Simulation summary

* thermal ALD of NiSi on Ni/Si-terminated NiSi(010) (axes b < a < c) from Ni(CH2CHCH2)2, then SiHCl3, then H2, doses: 10 Pa for 2 s then 100 Pa for 10 s then 100 Pa for 10 s, with 5 s purges: a mean-field microkinetic model on rev-vdW-DF2 (worse than guessing on published processes) (remark: this model missed its lab check; growth from the precursor alone may be false; the precursor already loosens a ligand as it lands; the model has no sink for the precursor's carbon, so any that stays limits growth; saturation is unsure, as dense layers rebuild the surface; self-limited growth, off the film's composition, with solid C favoured) net growth per cycle (GPC) of Ni at 100 °C 0.51 atoms/nm², net growth per cycle (GPC) of Si at 100 °C 0.00 atoms/nm²